First-principles data

cubic VMnFe<sub>4</sub> (F-43m) was studied in optB88-vdW (remark: doubtful), where its net magnetic moment μ equals 1.73 μB/atom.
Within HISS, tetragonal UGeSe (I4/mmm) (under uniaxial strain of +0.5% in the [001] direction) is found to have a net magnetic moment μ of 0.81 μB/atom.
Within DFT-PBEsol, orthorhombic Mg<sub>2</sub>Pb<sub>3</sub>Se<sub>3</sub>S<sub>2</sub> (Imm2) is found to have an atomic volume of 24.3 Å³ per atom.
Within SevenNet-0 (machine-learned potential), MgSc2Fe (P4/mmm) (remark: without LO-TO splitting) is found to have a highest optical phonon frequency at Γ of 194 1/cm.
hexagonal Hf<sub>2</sub>RuAl<sub>3</sub> (P6<sub>3</sub>/mmc) (under uniaxial strain of +3.6% in the [11-20] direction) was studied in HSEsol, where its atomic volume equals 16.7 Å³ per atom.
Within PET-MAD-S 1.6 (machine-learned potential), hexagonal InCuAl<sub>2</sub>O<sub>4</sub> (P-6m2) (under uniaxial strain of -2.25% in the [11-20] direction) (remark: without LO-TO splitting) is found to have a highest optical phonon frequency at Γ of 783 1/cm.
Within DFT-HSE06, rhombohedral SrGeF (R-3m) ([1-100]–[11-20] shear strain: +2.25%) is found to have a nearest-neighbor distance averaged over all atoms of 2.522 Å, a shortest Sr nearest-neighbour distance of 2.509 Å and a maximum first-shell Sr–neighbour separation r<sub>max</sub> of 2.534 Å.
Within DFT-PBEsol, trigonal CaYPd<sub>2</sub>As<sub>2</sub> (P-3m1) is found to have a formation energy per atom of -1.10 eV per atom.
tetragonal Fe<sub>2</sub>CoAlC (P4/mmm) was studied in DFT-r2SCAN (remark: doubtful), where its lowest zone-centre optic mode frequency (negative when imaginary) equals 157.7 1/cm.
trigonal Co<sub>2</sub>PtAl<sub>3</sub> (P3m1) was studied in SevenNet-0 (machine-learned potential) (remark: without LO-TO splitting), where its highest optical phonon frequency at Γ equals 415 1/cm.
Within PET-OMat-S (machine-learned potential), Sc4GaC2Sb (P-6m2) is found to have a bulk modulus K of 89 GPa.
Within DFT-PBEsol, monoclinic Ag<sub>2</sub>HgSnSe<sub>2</sub>Te<sub>2</sub> (C2) is found to have a formation energy per atom of -0.15 eV per atom.